Simulation summary

r2SCAN+rVV10 run on a free-standing (001) film of 6 cation layers cut from monoclinic (P21/c) HfO2, 2×1 cell, bare, doped with 2 Sm for Hf and 1 O vacancy per 53 Å² cell, dopants in the outermost cation layer (remark: not checked against measurements; includes a lasting rearrangement of the host) finished: solution energy of Sm taking up bixbyite Sm2O3 and giving off monoclinic HfO2 = -0.539 eV per Sm, change in the vacuum level difference across the slab relative to the undoped slab (surface closer to the dopants minus surface farther away) = -1.39 eV
one-shot HSE06 on r2SCAN+rVV10 orbitals and geometries run on free-standing TiO2(110) thin film (rutile, P42/mnm, 6 cation layers), 2×1 cell, bare faces, 2 samarium in place of titanium and 1 oxygen vacancy per 38 Å² cell, dopants in the middle layers (remark: not checked against measurements) finished: solution energy (taking up bixbyite Sm2O3 and giving off rutile TiO2) = 0.589 eV per Sm